Computed values

- gamma-Na2Si2O5 (I41/a): PBE (remark: doubtful: it includes the strain energy of another functional's geometry) heat of formation -2.47 eV/atom; vs experiment: Na2Si2O5 (phase not stated): formation enthalpy -588.55 kcal/mol, or -2.8358 eV/atom (single crystal, 298.15 K, HF solution calorimetry)
- trigonal ordered In0.75Ga0.25Se0.5S0.5 (P3m1): MACE-MPA-0+D3(BJ) (machine-learned potential) elastic stiffness constant C44 11.57 GPa, ν_VRH 0.262
- Sr2ZnMoO6 (Fm-3m), at 2 GPa: PBEsol lattice parameter a 7.865 angstrom, crystal density 5.905 g/cm3, ⟨d_NN⟩ 2.089 angstrom, mean bond length between the Zn site and its 6 nearest neighbours 2.033 angstrom
- orthorhombic ordered SnS1.5Se0.5 (Pmc21), +2% uniaxial strain along [010], other dimensions held: PBE+D3(BJ) ⟨d_NN⟩ 2.614 angstrom, min. S–1NN distance 2.590 angstrom, longest S bond length in the first coordination shell 2.629 angstrom
- perovskite TaKO3, +2.4% biaxial strain in the (111) plane: r²SCAN lowest zone-center optical phonon frequency (negative if imaginary) -129.6 cm⁻¹
- tetragonal TaAlBa2O6 (P4/mmm), +5.4% shear strain between [100] and [001]: PBEsol (remark: doubtful) harmonic average of the effective mass of holes over crystal directions 1.429 m0
- orthorhombic ordered Cs0.5Rb0.5Fe2As2 (Cmmm), -3.6% biaxial strain in the (100) plane: PBE longest Cs bond length in the first coordination shell 3.727 angstrom, (100) out-of-plane strain 2.071 %
- trigonal ordered Ga0.5Al0.5N (P3m1), +4.5% biaxial strain in the (0001) plane, other dimensions held: PBEsol harmonic average of the effective mass of holes over crystal directions 0.533 m0, avg. in-plane stress (+ = tension) 18.17 GPa
- orthorhombic NaBF4, +2% biaxial strain in the (001) plane, other dimensions held: PET-OMat-S (machine-learned potential) total energy per atom referenced to zero strain 1.530 meV/atom, avg. in-plane stress (+ = tension) 0.906 GPa
- In5P3As2 (R3m), at 6 GPa: GFN1-xTB (tight binding) average volume per atom 25.0 Å3/atom
- trigonal Pb2Si4C5Ge (P3m1): rev-vdW-DF2 crystal density 6.284 g/cm3, ⟨d_NN⟩ 2.019 angstrom, lattice parameter a 3.197 angstrom, lattice constant c 19.68 angstrom, mean distance between the Pb site and its first-shell neighbors 2.253 angstrom
- hexagonal AgCo3 (P-6m2), on the lattice of Co3Pd: PBEsol ⟨d_NN⟩ 2.427 angstrom, mean bond length between the Ag site and its 12 nearest neighbours 2.623 angstrom
- tetragonal Al2InPAs2 (I-4m2), at 2 GPa: PBEsol harmonic average of the effective mass of holes over crystal directions 0.214 m0
- orthorhombic ordered Sn0.25Ge0.25Si0.5O2 (Pmmm), +1% uniaxial strain along [010]: AM05 electron band mass 0.30 m0
- CaC2-type LuC2: PBEsol average volume per atom 12.3 Å3/atom
- WMoSe3Te, sheet, +1.5% uniaxial strain in its plane, at right angles to a shortest lattice vector: r²SCAN (remark: doubtful) electron affinity (EA) 4.16 eV